DFT results

Q: What does HSE06 on r2SCAN geometries give for an H atom (of a hydroxyl; nearest O at 0.982 and 1.72 Å; its O has Ga at 1.96 Å (which has 5 O), Ga at 1.99 Å (5 O)) at interstitial H (charge -1; as a hydroxyl; nearest metals Ga at 2.6 Å, Zn at 2.6 Å, Ga at 2.7 Å, Zn at 2.7 Å and In at 3.0 Å) in amorphous InGaZnO4 cooled from the melt at 270 K/ps (remark: such values missed their lab check, which had only other elements; a learned potential made the glass; it may ionize in a larger cell; metals trap two of the electrons, and in HSE06 such forms are almost never as stable as charge +1; includes a lasting rearrangement of the glass)?
A: The quadrupolar coupling C_Q(²H) is 0.238 MHz and the quadrupolar asymmetry parameter ηQ is 0.01.